Ta2NbMo3 (space group C2/m, monoclinic) was studied in r²SCAN, where its mean distance from Ta to its 14 nearest neighbours equals 2.985 Å.